## β-carborundum(1 1 0) surface
r2SCAN+rVV10 results
surface energy per unit area: 3.4 J/m^2
lab value: SiC (phase not stated): mean surface energy = 2.8 J/m² (ceramic)

## Mg2CdZn2S5(1 0 0) surface in I-4m2, #119
DFT (r2SCAN) results
surface energy per unit area: 0.6 J/m^2

## PbVO3 in P4mm, (001) surface
DFT (r2SCAN) results
remark: may be polar
surface energy per unit area: 0.7 J/m^2

## CoCuBe2(0 0 1) surface in P4/mmm, #123
DFT (r2SCAN) results
surface energy per unit area: 2.5 J/m^2

## B82-Zr2Al(0001) surface in P63/mmc, #194
DFT (r2SCAN) results
surface energy per unit area: 1.9 J/m^2

## CuPd(NO3)4 in P21, (100) surface
r2SCAN+U+rVV10 results
surface energy per unit area: 0.1 J/m^2

## Sr3TeS2 in C2/m, (311) surface
r2SCAN+rVV10 results
surface energy per unit area: 0.5 J/m^2

## CaTi6C3O6(0001) surface in P-31m, #162
DFT (r2SCAN) results
surface energy per unit area: 0.9 J/m^2